Simulation summary

r²SCAN+rVV10 run on pristine Cu(100), O atom (in C6H5CoO; bonded to C, and to Cu of the surface) of the adsorbed product of the step CoCp(CO)2 → Co(C5H5)(CO)* + CO*, surface coverage 0.99 nm⁻² (remark: the product may have lower forms) finished: bond length O-C = 1.20 Å, bond length O-Cu (to the surface) = 2.34 Å, height above the adsorbate-free surface's top heavy atom = 2.1 Å
r²SCAN+rVV10 run on hydroxylated monoclinic ZrO2(001), with 7.5 bridging OH per nm², O atom (in C2H3O2; bonded to C, and to Zr of the surface) of reacted acetic acid (split into C2H3O2 (on Zr) and H (on O)), coverage 0.93 per nm² (remark: other products may be lower) finished: bond length O-C = 1.28 Å, bond length O-Zr (to the surface) = 2.19 Å, height above the adsorbate-free surface's top heavy atom = 0.8 Å
r²SCAN+rVV10 run on pristine Ru(0001), O atom (bonded to C and Hf) of intact adsorbed Hf(OiPr)4, surface coverage 0.63 nm⁻² finished: bond length O-C = 1.42 Å, bond length O-Hf = 1.93 Å, height above the adsorbate-free surface's top heavy atom = 3.8 Å
r²SCAN+rVV10 run on clean (0001) face of Al2O3 in the alpha phase, O atom (bonded to C, and to Al of the surface) of intact adsorbed HCHO, surface coverage 0.73 nm⁻² finished: bond length O-C = 1.36 Å, bond length O-Al (to the surface) = 1.75 Å, height above the adsorbate-free surface's top heavy atom = 2.0 Å
r²SCAN+rVV10 run on hydroxylated bixbyite In2O3(111) surface with 3.4 bridging OH groups per nm², O atom (in C2H6InO3; bonded to C and O) of the adsorbed product of the step O-InMe2* + O3 → O-InMe(CH2-OOOH)* (earlier: InMe3 binds at O-H and loses Me as CH4), surface coverage 0.56 nm⁻² (remark: the product may have lower forms) finished: bond length O-C = 1.43 Å, bond length O-O = 1.46 Å, height above the adsorbate-free surface's top heavy atom = 1.6 Å